ordered LaPtSb0.5As0.5 (space group C2/m) was studied in PBEsol, where its theoretical E_gap equals 0.00 eV. TaPd5 (space group Cmmm) was studied in PBEsol, where its theoretical E_gap equals 0.00 eV. CsHO (space group Cmc2_1) was studied in DD-r2SCANH, where its theoretical E_gap equals 7.47 eV. Within PBEsol+DMFT, C2N4Ti3V3 (space group P3m1) is found to have a theoretical E_gap of 0.00 eV. Within LDA, Cd2Zn3S2Te3 (space group R3m) (at 1 GPa) is found to have a theoretical E_gap of 0.00 eV. Within HSE06, Hf2NbO8Sn (space group Cmm2) is found to have a theoretical E_gap of 0.00 eV. Within evGW@r2SCAN, ordered In0.4Al0.6As0.4Sb0.6 (space group R3m) (-1.5% biaxial strain parallel to (0001)) is found to have a theoretical E_gap of 1.29 eV. Ag3SiF7 (space group Cm) (+4.5% biaxial strain in the (100) plane) was studied in HSE06, where its theoretical E_gap equals 3.06 eV. Within optB88-vdW, CdCs2P2Rb2 (space group R-3m) is found to have a theoretical E_gap of 0.64 eV. Within HSE06, InAlBAs3 (space group Pmn21) is found to have a theoretical E_gap of 1.03 eV. Hf2Al (space group P-62m) (on the lattice of Ti2Al) was studied in r2SCAN+rVV10, where its theoretical E_gap equals 0.00 eV. Ca4CdSe6Sr (space group C2/m) ((010) biaxial strain, ε_∥ = -3.6%, ε_⊥ = 0) was studied in mBEEF, where its theoretical E_gap equals 2.81 eV. Measurements on LaPRh (phase not stated) find a band gap of 0 eV (a metal, no gap). LaPRh (space group P-6m2) was studied in HSE03+SOC, where its theoretical E_gap equals 0.00 eV. Within BEEF-vdW, NaSe (space group P-1) is found to have a theoretical E_gap of 1.09 eV. O6SrV2 (space group C2/m) (+0.8% biaxial strain parallel to (010)) was studied in r2SCAN0, where its theoretical E_gap equals 5.08 eV. KLiMgTe2 (space group Cm) was studied in HSE06, where its theoretical E_gap equals 2.63 eV.